With DFT (PBEsol), we obtain for the band of the bend of OH bonded to Si (5 modes per cell) at the reacting site after the step O-H* + MoO2Cl2 → O-MoO2Cl* + HCl on OH/4H-SiC(0001) (1 ML, Si on-top sites) (1.0 nm² per periodic cell) (remark: an idealized termination; the product may have lower forms) a harmonic band position averaged over modes with intensities as weights of 973 cm-1.